First-principles data

Compound, Symmetry, Case, Method, Remark, Isotropic hyperfine interaction with the oxygen-17 nucleus [MHz], Anisotropic part b of the ¹⁷O hyperfine interaction (A∥ = a_iso + 2b) [MHz], eQV_zz/h at the ¹⁷O nucleus [MHz], Integrated spin magnetization in the atom's Voronoi volume [electrons]
monoclinic HfO2, #14, "calcium atom occupying a hafnium lattice site next to a sulfur atom occupying an oxygen lattice site, charge +1, spin 1/2, on the O site with 3 Hf at a mean 2.08 Å, about C1 symmetry, nucleus: O with 1 S at 2.09 Å and 3 Hf at 2.15 to 2.20 Å, 2.09 Å from the atom with the most spin", DD-PBE0 on HSE06 geometries, this charge is never the stable one, -54.7, -39.2, -4.41, 0.235